optB88-vdW//rev-vdW-DF2 predicts that the cleavage of AlI$_{3}$* into AlI$_{2}$* and I* on the (111) face of Al/Sc-terminated Al$_{3}$Sc predosed with 2.5 Me-amd per square nanometre (2.03 nm² cell, Me-amd: N,N'-dimethylacetamidinate) (remark: the same calculation in rev-vdW-DF2 missed its lab check on clean surfaces' barriers; an adsorbed state may be short-lived; it may split as it lands) has an energy barrier for the surface reaction from the adsorbed initial state of 0.18 eV. r2SCAN+rVV10 predicts that the band of the bend of OH bonded to Al (mixed with the Al-O stretch of O bonded to two Al and Hf; one mode per cell) at the reacting site after the step O-H* + HfCl4 → O-HfCl3* + HCl on a-Al$_{2}$O$_{3}$ with 7.2 surface OH sites per nm² (computational cell 1.1 nm² in area) (remark: not checked against measurements; one small patch, and a learned potential made the glass; other bonds also changed, which the equation doesn't show; the product may have lower forms) has an I$_{IR}$ per cell (E ⊥ surface) of 230 km/mol. LAK on r2SCAN geometries gives AlSb (F-43m) with Be on 1.56% of the Al sites (2.7×10²⁰ cm⁻³) (periodic array of neutral dopants, at the undoped r2SCAN+rVV10 lattice, no spin-orbit coupling) (remark: not checked against measurements) a distance of the Fermi level below the top of the valence band when as many holes are added to the undoped host's rigid bands of 0.115 eV and a DOS at the Fermi level in the rigid-band approximation (undoped host, same hole density) of 3.6e+21 per eV per cm³. rev-vdW-DF2 predicts that N2H4 adsorbed on Mo(110) precovered with 1.1 C6H6 per nm² (1.75 nm² cell) has a net charge of the adsorbed species by Bader analysis of 0.00 e, a change in work function due to adsorption of -0.53 eV and a largest harmonic frequency of the adsorbed species of 3326 cm-1.